{"formula": "tetragonal K2PdF4 (potassium tetrafluoropalladate(II))", "sg": "I4/mmm, No. 139", "case": "(001)-oriented surface, d_slab = 6.4 Å", "xc": "PET-MAD-S 1.6 (machine-learned potential)", "surface energy [J m⁻²]": 0.25}
{"formula": "orthorhombic Si2 Ta1 Ti1", "sg": "Cmmm, No. 65", "case": "(100)-oriented surface, d_slab = 8.9 Å", "xc": "r²SCAN", "remark": "doubtful: it includes the strain energy of another functional's geometry", "surface energy [J m⁻²]": 2.09}
{"formula": "monoclinic Ag4 K1 Na1 S3", "sg": "Cm, No. 8", "xc": "PET-OMAD-S (machine-learned potential)", "transverse acoustic velocity vT in polycrystalline form [km s⁻¹]": 1.546, "Debye characteristic temperature from elastic data [K]": 187.7}
{"formula": "monoclinic B2 Mg1 O6 Sr2", "sg": "C2/m, No. 12", "xc": "MACE-MPA-0+D3(BJ) (machine-learned potential)", "E_f [eV/atom]": -3.04}
{"formula": "NaCl-type barium oxide", "case": "(110)-oriented surface, d_slab = 11.9 Å", "xc": "GGA-PBE", "theoretical Eg [eV]": 1.55, "experimental value": "bulk BaO (rocksalt, Fm-3m): band gap 4.0 eV"}
{"formula": "cubic Al4 La3 O12 Y1", "sg": "Im-3m, No. 229", "xc": "GGA-PBEsol", "crystal density [g/cc]": 6.332, "mean nearest-neighbour (NN) spacing [Å]": 2.030, "lattice parameter a [Å]": 7.504, "mean La–neighbor distance (12 nearest neighbors) [Å]": 2.661, "mean Y–neighbor distance (12 nearest neighbors) [Å]": 2.628}
{"formula": "PtSi4", "sg": "P4/nbm", "case": "neutral Pt vacancy, 40-atom cell, Si-rich", "xc": "GGA-PBE", "remark": "doubtful", "energy of formation [eV]": 3.13}
{"formula": "Sn3GeSi2N8", "sg": "Pm", "xc": "GLLB-SC", "remark": "doubtful", "directionally averaged hole effective mass (harmonic mean) [m₀]": 1.902}
{"formula": "HfPtS2Se2", "sg": "Imm2", "case": "(110) surface, 5.3 Å film", "xc": "HSE06+D3(BJ)-ATM", "IP [eV]": 6.07}
{"formula": "cubic C1 Si7", "sg": "P-43m, No. 215", "case": "neutral silicon on the carbon site, 32-atom supercell", "xc": "GGA-PBE", "DOS within ~0.4 eV of EF [states/eV per atom]": 0.051}
{"formula": "monoclinic Mo3 W2", "sg": "C2/m, No. 12", "case": "(100)-oriented surface, d_slab = 3.5 Å", "xc": "GGA-PBEsol", "surface energy [J m⁻²]": 3.46}
{"formula": "orthorhombic Ge1 Si5 W3", "sg": "Fmm2, No. 42", "xc": "GGA-PBE", "atomic volume [A^3/atom]": 14.0}
{"formula": "rhombohedral Cu1 Mn1", "sg": "R-3m, No. 166", "case": "(10-10)-oriented surface, d_slab = 3.5 Å", "xc": "GGA-PBEsol", "remark": "doubtful", "surface energy [J m⁻²]": 2.69}
{"formula": "rhombohedral Ge1 Si3", "sg": "R3, No. 146", "case": "gallium incorporated on the germanium sublattice (site 2 of 3), substitution level 1/6", "xc": "GGA-PBEsol", "remark": "doubtful", "average distance from the dopant site to its 4 nearest neighbors [Å]": 2.417}
{"formula": "monoclinic As1 Nb3 P3 Ta1", "sg": "Cm, No. 8", "xc": "LAK", "remark": "doubtful: it includes the strain energy of another functional's geometry", "E_f [eV/atom]": -0.92}
{"formula": "Al2 Ga3 Sb5", "case": "film, in (11-20) orientation,, thickness ≈ 9 Å, indexed as {110} in the underlying cubic cell, As substituted for the outermost Sb", "xc": "HSE06@PBE", "theoretical minimum direct band gap [eV]": 1.238}
{"formula": "monoclinic Co1 Ni1 O4", "sg": "P2/m, No. 10", "case": "2D form, layer count 3", "xc": "LDA", "DOS within ~0.2 eV of EF [states/eV per atom]": 0.542, "spin polarization near the Fermi level [%]": -65.33, "maximum spin magnetic moment on a single atom [Bohr magnetons]": 0.731}
{"formula": "hexagonal TaSe2 (tantalum diselenide)", "sg": "P63/mmc, No. 194", "case": "vanadium incorporated on the tantalum sublattice, substitution level 1/8", "xc": "GGA-PBE", "DOS within ~0.4 eV of EF [states/eV per atom]": 0.580, "spin polarization near the Fermi level [%]": -0.28, "net spin magnetisation per cell [Bohr magnetons]": 2.184, "maximum spin magnetic moment on a single atom [Bohr magnetons]": 1.600}
{"formula": "rhombohedral Ge1 Si1 Sn2", "sg": "R3m, No. 160", "case": "(11-20)-oriented surface, 6.4 Å layer with hydrogen surface passivation", "xc": "optB86b-vdW", "IP [eV]": 4.81}
{"formula": "In", "sg": "Fm-3m", "xc": "GGA-PBEsol", "lattice parameter a [Å]": 4.662, "crystal density [g/cc]": 7.524, "mean nearest-neighbour (NN) spacing [Å]": 3.297, "mean In–neighbor distance (12 nearest neighbors) [Å]": 3.297, "experimental value": "In (tetragonal, I4/mmm): density 7.286 g/cm³ (calculated from X-ray cell)"}
{"formula": "Cs2ZrBr3I3", "sg": "R3m", "case": "neutral Zr vacancy, 36-atom cell, from the pure elements", "xc": "r²SCAN", "energy of formation [eV]": 9.03}
{"formula": "Zn4HfSnO8", "sg": "F-43m", "xc": "r²SCAN", "remark": "doubtful: it includes the strain energy of another functional's geometry", "E_f [eV/atom]": -2.05}
{"formula": "tetragonal Hf1 O10 Zr4", "sg": "I4/m, No. 87", "case": "(100)-oriented surface, d_slab = 8.0 Å", "xc": "GGA-PBEsol", "surface energy [J m⁻²]": 2.48}
{"formula": "orthorhombic Mo1 Ta1 W1", "sg": "Fmm2, No. 42", "case": "(100)-oriented surface, d_slab = 6.4 Å", "xc": "r²SCAN", "DOS within ~0.2 eV of EF [states/eV per atom]": 1.220}